Simulation summary

- rhombohedral Cu2SiGeAs2S2 (R3m), (1,1) superlattice: HSE calculated band gap Eg 0.76 eV
- Ir2SnGe (Pmma), 1 + 1 superlattice: optB88-vdW calculated band gap Eg 0.00 eV